Formula  Symmetry  Functional  Result
double perovskite La2CoTiO6  -  r2SCAN+U  average QTAIM charge of La 2.15 e; average QTAIM charge of Co 1.40 e; average QTAIM charge of Ti 2.34 e; average QTAIM charge of O -1.34 e
Y4Ru2Au  R-3m  DFT-r2SCAN  ΔEf -0.46 eV per atom
Na3Fe5O9  C2/c  DFT-HSE06  calculated E_gap 3.65 eV
La3Al3Si  Imm2  DFT-r2SCAN  rigidity modulus 37.6 GPa; elastic modulus (E) 92.1 GPa; lateral contraction ratio ν 0.23; crystal density 4.61 g/cm³; incompressibility K 55.2 GPa; Ranganathan–Ostoja-Starzewski anisotropy index 0.28
Mg14TiVO16  P4/mmm  r2SCAN+U  hydrostatic pressure coefficient of the energy gap 37.6 meV/GPa; calculated bandgap volume deformation potential αV -6.29 eV; logarithmic derivative of the magnetic moment with respect to volume 0.10; incompressibility K 167 GPa
V5Ir4Pt  P4/mmm  DFT-r2SCAN  average QTAIM charge of V 1.17 e; average QTAIM charge of Ir -1.18 e; average QTAIM charge of Pt -1.11 e
NaLa6OsI12  R-3  r2SCAN+rVV10  magnetic moment 0.00 μB per atom
BaCaMnS3  Pnma  r2SCAN shifted to the HSE06 gap  calculated offset of the absorption onset above the band gap 0.51 eV; optical absorption edge at 10 μm⁻¹ (direct transitions only) 3.57 eV; direct optical absorption coefficient α at λ = 589 nm 0.00 per μm; ideal solar cell efficiency for a 0.5 μm thick absorber with direct absorption only 2.9 %
Zr2Pt9Ga  P4/mmm  DFT-r2SCAN  density of states at the Fermi energy including spin-orbit interaction 0.34 per eV per atom
VMnFeGe  F-43m  DFT-r2SCAN  11 component of the elastic stiffness tensor in Voigt notation 447 GPa; 12 component of the elastic stiffness tensor in Voigt notation 163 GPa; 44 component of the elastic stiffness tensor in Voigt notation 149 GPa
Sc5O7  C2/m  DFT-r2SCAN  reflectivity for light of wavelength 450 nm 8 %; reflectivity for light of wavelength 550 nm 6 %; reflectivity for light of wavelength 633 nm 8 %; reflectivity for light of wavelength 650 nm 11 %
K3SnF7  Cm  DFT-r2SCAN  electron DOS effective mass 0.71 m_0; effective density of states in the conduction band at 300 K 1.5e+19 cm⁻³; energy difference between the first and second conduction bands 3.25 eV; mh* 17 m_0; hole density-of-states effective mass 19 m_0; Nv at 300 K 2.1e+21 cm⁻³